First-principles data

Task: estimate the PBEsol result for the (010) surface plane of PtBa₂As₂ [C2/m, #12] (8.5 Å thick layer).
Answer: density of states within about 0.2 eV of the Fermi energy 0.557 states/eV per atom

Task: estimate the r2SCAN result for the (111) surface plane of selenium [Pm-3m, #221] (6.4 Å thick layer).
Answer: density of states within about 0.2 eV of the Fermi energy 0.632 states/eV per atom

Q: What does HSE06 give for a (101)-oriented film of IrNb (~9 Å thick, outermost Nb replaced by Mn)?
A: The density of states within about 0.2 eV of the Fermi energy is 0.639 states/eV per atom, the DOS spin polarization near E_F is -11.09 % and the maximum spin magnetic moment on a single atom is 4.335 μ_B.

Task: estimate the r2SCAN result for the (110) surface of Pt2PdCu3 [P4/mmm] (3.9 Å film).
Answer: density of states within about 0.2 eV of the Fermi energy 0.967 states/eV per atom

Task: estimate the r2SCAN result for the (100) surface plane of AlPt₂CaSi [P4/nmm, #129] (12.4 Å thick layer).
Answer: density of states within about 0.2 eV of the Fermi energy 0.463 states/eV per atom

Q: What does LDA give for IrWO₄ [Cmmm, #65]?
A: The density of states within about 0.2 eV of the Fermi energy is 0.274 states/eV per atom.

Task: estimate the PBEsol result for the (010) surface plane of ZnNiRh₄ [C2/m, #12] (7.9 Å thick layer).
Answer: density of states within about 0.2 eV of the Fermi energy 1.679 states/eV per atom

Task: estimate the HSE06 result for the (11-20) surface plane of Sc₂SbSe [P-6m2, #187] (3.9 Å thick layer).
Answer: density of states within about 0.2 eV of the Fermi energy 0.364 states/eV per atom

Q: What does LDA give for the (010) surface of Sn2Si5C [Cm] (9.6 Å film)?
A: The density of states within about 0.2 eV of the Fermi energy is 0.249 states/eV per atom.

Q: What does LDA give for the (10-10) surface plane of MnY₆As₂ [P-62m, #189] (20.2 Å thick layer)?
A: The density of states within about 0.2 eV of the Fermi energy is 1.101 states/eV per atom, the DOS spin polarization near E_F is 7.53 % and the maximum spin magnetic moment on a single atom is 2.016 μ_B.

Q: What does PBEsol give for Ni₃Sr₂ [P-3m1, #164]?
A: The density of states within about 0.2 eV of the Fermi energy is 0.865 states/eV per atom, the modulus of rigidity (Hill average) is 19.00 GPa, the Hill-averaged Young's modulus is 49.32 GPa, the elastic constant C11 is 127.4 GPa, the elastic constant C12 is 41.30 GPa and the elastic constant C13 is 7.05 GPa.

Q: What does r2SCAN give for InZnPtZr [F-43m, #216]?
A: The density of states within about 0.2 eV of the Fermi energy is 0.385 states/eV per atom and the average Fermi velocity is 5.854 10⁵ m/s.

Task: estimate the PBEsol result for ordered Mg₀.₆Zn₀.₄ [Immm, #71].
Answer: density of states within about 0.2 eV of the Fermi energy 0.315 states/eV per atom, modulus of rigidity (Hill average) 27.28 GPa, Hill-averaged Young's modulus 69.49 GPa, Poisson's ratio (Hill) 0.274, isotropic aggregate V_P 4.950 km/s and polycrystalline shear wave velocity 2.764 km/s

Q: What does LDA give for the (001) surface of Mg8PdAu2 [Immm] (6.2 Å film) (remark: doubtful)?
A: The density of states within about 0.2 eV of the Fermi energy is 0.350 states/eV per atom.

Task: estimate the TM result for the (11-20) surface of Nb4AgSnC2 [P-6m2] (7.9 Å film).
Answer: density of states within about 0.2 eV of the Fermi energy 0.631 states/eV per atom

Q: What does vdW-DF-cx give for the (11-20) surface plane of Al₄PdSi [R-3m, #166] (8.5 Å thick layer) (remark: doubtful)?
A: The density of states within about 0.2 eV of the Fermi energy is 0.369 states/eV per atom.